First-principles data

According to PBE+D3(BJ), the (10-11) surface of akimotoite (MgSiO3) (space group R-3) (15.6 Å film) has an E_vac − E_CBM of 2.04 eV.